Computed values

crystal; system; method; remark; result
F-exchanged α-quartz SiO2(0001) (9.7 geminal silanols per nm², 6.3 OH→F exchanges per nm²); one impact of a neutral 25 eV Ar atom, incident along the normal, aimed at a point 0.1 Å from the highest Si atom, on a line that passes 1.10 Å from F 0.1 Å above the top and 1.50 Å from O 0.4 Å below the top, slab at 0 K; r2SCAN molecular dynamics; "the total energy wasn't well conserved; one trajectory, not a mean"; "peak recoil kinetic energy of any single Si atom in the slab 2.33 eV; peak recoil kinetic energy of any single O atom in the slab 4.19 eV; peak recoil kinetic energy of any single H atom in the slab 0.63 eV; peak recoil kinetic energy of any single F atom in the slab 8.00 eV"
fluorinated m-HfO2(-111) slab with 18.3 F atoms per nm² of surface; Hf atom (bonded to 4 N, and to F of the surface) of intact adsorbed Hf(NEtMe)4, adsorbed at a surface density of 0.76 × 10¹⁴ per cm²; r2SCAN ΔSCF on r2SCAN+rVV10 geometries; "its lab check passed, but had no case like this; the surface is metastable, as it has a lower form; a bond of the surface opens; less sure for a transition metal in a compound"; "Hf 4f7/2 core-level shift with respect to the substrate line -2.20 eV; initial-state component of the Hf 4f7/2 binding energy shift with respect to the substrate line -2.23 eV; core-hole screening contribution to the Hf 4f7/2 BE shift relative to the substrate signal 0.03 eV"